Computed values

[derived from r2SCAN and from AFQMC on cohesion (with the RPA's size correction)] rhombohedral MgCN2 (#166): cohesive energy per volume by AFQMC = 0.497 eV/Å³